When delafossite CuRhO2 (R-3m, No. 166) (temperature: 300, mass of: O, mass: 32.0) is calculated with Boltzmann equation in r2SCAN+U, with O's mass set to 32, the κ_C/(κ_P + κ_C) at T = 300 K (phonon BTE, r2SCAN+U, mass substitution on one element) is 0.14 %, the four-phonon scattering fraction for heat-carrying phonons at 300 K (BTE, r2SCAN+U, one element's mass changed) is 18.6 %, the κ-weighted median phonon MFP at 300 K with mass substitution on one element (Boltzmann transport, r2SCAN with Hubbard U) is 64.7 nm, the lattice thermal conductivity along the a axis at 300 K from the Boltzmann transport equation using r²SCAN+U, with the mass of one element altered is 57.66 W/m·K, the r2SCAN+U phonon thermal conductivity in the b direction at 300 K from the Boltzmann transport equation with one element's atomic mass changed is 57.66 W/m·K and the phonon thermal conductivity in the c direction at 300 K from the BTE with r2SCAN+U force constants and an artificial mass for one element is 50.43 W/m·K.